Calculated properties

Task: estimate the LAK on r²SCAN geometries result for an O atom (bonded to 2 In and 1 Zn; 3.95 Å from the defect) at an O vacancy holding two H (charge +2; as one H on metal and a hydroxyl; the missing O was bonded to 1 In, 1 Ga and 2 Zn; nearest metals Zn at 1.8 Å, Zn at 2.0 Å, Ga at 2.2 Å, In at 2.9 Å and Zn at 3.3 Å) in amorphous In-Ga-Zn oxide (In:Ga:Zn = 2:1:2) (remark: such values missed their lab check; a learned potential made the glass).
Answer: ¹⁷O quadrupolar coupling constant C_Q 3.83 MHz

Q: What does LAK on r²SCAN geometries give for an O atom (bonded to 2 In and 1 Ga; 3.98 Å from the defect) at interstitial H (charge +1; as a hydroxyl; nearest metals Ga at 2.4 Å, Ga at 2.6 Å, In at 2.7 Å, In at 2.8 Å and In at 2.8 Å) in glassy InGaZnO4 (remark: such values missed their lab check; a learned potential made the glass)?
A: The ¹⁷O quadrupolar coupling constant C_Q is 3.32 MHz.